Relaxed structures from a DFT study of the aqueous cleavage of the Si-O bond of Si(OH)3-OPO(OH)2 (a cluster model of phosphosilicate glass) by HF with H3PO4; 3 further explicit waters, its parts already together

They can include metastable forms and fragments. Learned potentials proposed many of the starting structures.

The reactants' complex (1 F, 15 H, 14 O, 2 P and 1 Si atoms, singlet), relaxed in B3LYP-D4 in a continuum of water:
33
pbc="F F F"
O -0.704 3.018 0.309
P -1.29 1.661 0.189
O -2.675 1.705 -0.551
O -1.551 0.945 1.552
O -0.373 0.671 -0.618
Si 0.494 0.631 -2.044
O 1.999 1.132 -1.696
O -0.231 1.569 -3.165
O 0.43 -0.861 -2.649
F 0.666 -2.777 -0.923
O -0.02 -1.038 2.107
P 1.475 -0.969 2.01
O 2.047 -1.92 3.134
O 2.091 0.421 2.328
O 2.042 -1.404 0.629
O -3.155 -0.899 -1.002
O 1.966 2.428 0.71
O -1.389 -2.395 0.327
H -3.012 0.783 -0.748
H -0.918 0.195 1.81
H 2.127 1.632 -0.853
H -0.06 2.523 -3.162
H 0.548 -1.639 -2.04
H 1.487 -2.023 0.025
H -0.976 -1.865 1.077
H 3.017 -1.99 3.176
H 2.005 1.194 1.665
H -3.031 -1.064 -1.952
H -4.052 -1.218 -0.806
H 2.581 3.139 0.95
H 1.064 2.831 0.667
H -0.569 -2.612 -0.287
H -2.036 -1.804 -0.171

The products' complex (1 F, 15 H, 14 O, 2 P and 1 Si atoms, singlet), relaxed in B3LYP-D4 in a continuum of water:
33
pbc="F F F"
O -1.395 -0.725 1.655
P -2.287 -0.905 0.385
O -1.957 -2.308 -0.19
O -3.741 -1.032 0.999
O -2.176 0.21 -0.605
Si 1.037 1.127 -2.247
O 1.024 1.857 -0.785
O 2.389 0.25 -2.397
O -0.315 0.269 -2.504
F 1.136 2.237 -3.402
O 1.927 0.547 1.308
P 2.128 -1.003 1.145
O 3.399 -1.374 2.001
O 1.035 -1.734 1.99
O 2.205 -1.424 -0.281
O 0.075 -2.463 -1.679
O -0.666 1.502 2.495
O -1.304 2.669 0.125
H -1.107 -2.384 -0.795
H -1.82 1.878 -0.167
H 0.17 2.274 -0.461
H 2.5 -0.429 -1.686
H -1.033 0.26 -1.81
H -4.463 -1.085 0.347
H 1.606 1.053 0.495
H 4.252 -1.136 1.597
H 0.094 -1.437 1.831
H -0.046 -1.675 -2.247
H 0.86 -2.226 -1.129
H -0.89 2.121 1.759
H -1.158 0.25 2.008
H 0.299 1.381 2.431
H -1.776 3.456 -0.186

An intermediate (1 F, 15 H, 14 O, 2 P and 1 Si atoms, singlet), relaxed in B3LYP-D4 in a continuum of water:
33
pbc="F F F"
O 0.198 -2.322 1.27
P -0.606 -2.053 0.037
O -0.649 -3.373 -0.798
O -2.113 -1.685 0.38
O -0.062 -0.9 -0.824
Si -0.605 0.542 -1.715
O 0.941 1.161 -1.496
O -1.794 0.787 -0.533
O -0.952 -0.4 -3.052
F -1.088 1.967 -2.53
O 2.642 0.507 0.28
P 2.677 1.336 1.6
O 4.019 2.17 1.618
O 1.537 2.411 1.532
O 2.646 0.476 2.816
O -1.607 -3.022 -3.153
O -0.852 1.415 1.974
O 0.329 -0.638 3.116
H -1.068 -3.291 -1.731
H 1.278 -0.266 3.083
H 1.082 2.05 -1.856
H -2.432 1.487 -0.736
H -1.284 0.103 -3.811
H -2.301 -0.736 0.158
H 1.956 0.773 -0.436
H 4.218 2.67 0.806
H 0.599 2.069 1.697
H -1.423 -2.048 -3.198
H -2.573 -3.104 -3.183
H -1.491 1.977 2.441
H -1.26 1.184 1.103
H -0.239 0.121 2.771
H 0.277 -1.369 2.367

An intermediate (1 F, 15 H, 14 O, 2 P and 1 Si atoms, singlet), relaxed in B3LYP-D4 in a continuum of water:
33
pbc="F F F"
O -0.959 1.079 -0.784
P 0.388 1.5 -0.14
O 0.856 2.902 -0.584
O 1.534 0.574 -0.654
O 0.19 1.438 1.363
Si -0.309 0.086 2.617
O 1.264 -0.509 2.512
O -1.404 -0.554 1.518
O -0.72 1.299 3.658
F -0.697 -1.099 3.728
O 1.582 -2.846 1.374
P 0.633 -3.163 0.169
O 0.952 -2 -0.869
O -0.859 -2.965 0.628
O 0.842 -4.521 -0.368
O -0.155 -2.132 -3.224
O -0.3 4.943 0.385
O -1.107 0.445 -3.189
H 0.369 3.719 -0.177
H -1.267 4.848 0.373
H 1.891 0.05 2.03
H -1.566 -0.052 0.697
H -0.611 2.194 3.305
H 1.333 -0.409 -0.669
H 1.47 -1.957 1.843
H 0.515 -2.09 -1.779
H -1.109 -2.053 0.979
H -0.867 -2.791 -3.287
H 0.477 -2.369 -3.923
H -0.751 -0.472 -3.288
H -0.073 5.068 1.321
H -0.994 0.829 -1.812
H -0.549 1.007 -3.751

An intermediate (1 F, 15 H, 14 O, 2 P and 1 Si atoms, singlet), relaxed in B3LYP-D4 in a continuum of water:
33
pbc="F F F"
O 0.249 -0.171 -1.718
P 0.78 -1.188 -0.633
O -0.243 -2.252 -0.43
O 2.135 -1.783 -1.097
O 1.091 -0.366 0.656
Si 0.547 0.918 1.591
O -0.077 -0.344 2.804
O -1.033 1.38 1.31
O 1.471 1.469 2.84
F 1.162 2.086 0.514
O -2.379 0.597 -1.675
P -3.293 -0.431 -0.895
O -2.746 -1.876 -1.202
O -4.711 -0.306 -1.275
O -3.055 -0.169 0.645
O -1.542 -2.234 1.994
O 1.872 1.803 -2.087
O 3.896 -0.058 -1.746
H -1.057 -2.434 1.16
H 1.694 2.224 -1.222
H -0.7 -1.122 2.499
H -1.125 2.139 0.712
H 2.001 2.254 2.638
H 2.886 -1.108 -1.325
H -1.412 0.373 -1.704
H -1.793 -2.049 -0.935
H -2.272 0.411 0.9
H -2.335 -1.759 1.68
H -0.399 -0.008 3.656
H 1.717 2.477 -2.768
H 0.865 0.604 -1.961
H 3.327 0.729 -1.914
H 4.479 0.195 -1.013
